LuPdGa2 in Cmcm, no. 63, relaxed using the r2SCAN functional, a the shortest axis and b the longest by r2SCAN + SOC + Boltzmann transport with a constant relaxation time (remark: the same calculation in r2SCAN missed its lab check on Hall coefficients for a constant mean free path) => low-field Hall coefficient R0 for H ∥ a at T = 295 K 2.50 ×10⁻¹⁰ m³/C, initial slope dρ_H/dB of the ordinary Hall resistivity for B ∥ b at 295 K (negative if electron-like) 5.46 ×10⁻¹⁰ m³/C, ordinary weak-field Hall coefficient at 295 K with the field along the c axis (negative for electron-like carriers) 4.07 ×10⁻¹⁰ m³/C, direction-averaged initial slope dρ_H/dB of the ordinary Hall resistivity at 295 K (negative if electron-like) 4.01 ×10⁻¹⁰ m³/C
Rh2MoO6 in P42/mnm, no. 136, relaxed using the r2SCAN functional by r2SCAN + SOC + Boltzmann transport with a constant mean free path (remark: the same calculation in r2SCAN missed its lab check; it has a gap, or nearly one, in some functional, so may be no metal; the mean Hall coefficient's sign depends on the scattering that is assumed) => low-field Hall coefficient R0 for H ∥ a at T = 295 K 16.8 ×10⁻¹⁰ m³/C, ordinary weak-field Hall coefficient at 295 K with the field along the c axis (negative for electron-like carriers) -3.27 ×10⁻¹⁰ m³/C, direction-averaged initial slope dρ_H/dB of the ordinary Hall resistivity at 295 K (negative if electron-like) 10.1 ×10⁻¹⁰ m³/C
half-Heusler NiZnSb, relaxed using the r2SCAN functional by PBEsol + Boltzmann transport with a constant relaxation time (remark: the same calculation in r2SCAN missed its lab check on Hall coefficients for a constant mean free path) => weak-field ordinary Hall coefficient at 295 K 1.29 ×10⁻¹⁰ m³/C
AuBe5-type ZrCu5, relaxed using the r2SCAN functional by r2SCAN + SOC + Boltzmann transport with a constant mean free path (remark: the same calculation in r2SCAN missed its lab check; the mean Hall coefficient's sign depends on the scattering that is assumed) => weak-field ordinary Hall coefficient at 295 K 0.504 ×10⁻¹⁰ m³/C